DFT results

NiSi on BeTe(110) / r2SCAN / interfacial energy γ: 1.53 J m⁻²
Fm-3m SnF3(100) on P4/nmm SmSF(001) / r2SCAN+rVV10 with HSE06 band edges (remark: 4f levels left out) / valence band offset (SnF$_3$ relative to SmSF): -0.835 eV / conduction band offset (SnF$_3$ relative to SmSF): 1.10 eV
Y$_3$Zr$_2$N$_4$ [P$\bar{3}$m1] / r2SCAN+rVV10 / DFT (r2SCAN+rVV10) work of adhesion to the copper (001) surface: 3.30 J m⁻²
F-43m BeTe(110) on P-4m2 Ga2AsP(100) [zincblende (110)] / r2SCAN+rVV10 / work of separation W$_{sep}$: 1.60 J m⁻² / shortest interfacial contact distance: 2.14 angstrom / dipole-induced potential shift at the interface: -0.144 eV
orthorhombic ScSi(010) covered by cubic TmMg(110) / r2SCAN+rVV10 / work of separation W$_{sep}$: 1.73 J m⁻² / shortest interfacial contact distance: 2.93 angstrom / interfacial contact potential: 1.21 eV
C2/c Ta2O5(111) on R-3m BaGeF6(10-10) / r2SCAN+rVV10 with HSE06 band edges / valence band offset (Ta$_2$O$_5$ relative to BaGeF$_6$): 3.07 eV / conduction band offset (Ta$_2$O$_5$ relative to BaGeF$_6$): -0.798 eV
cubic SnF$_3$(100) covered by orthorhombic ZrGe$_2$(010) / r2SCAN+rVV10 / shortest interfacial contact distance: 1.96 angstrom / dipole-induced potential shift at the interface: -2.11 eV
orthorhombic Cs$_2$P$_3$(100)/cubic InP(110) heterojunction / r2SCAN+rVV10 with HSE06 band edges / valence band offset (Cs$_2$P$_3$ relative to InP): 1.18 eV / conduction band offset (Cs$_2$P$_3$ relative to InP): 1.19 eV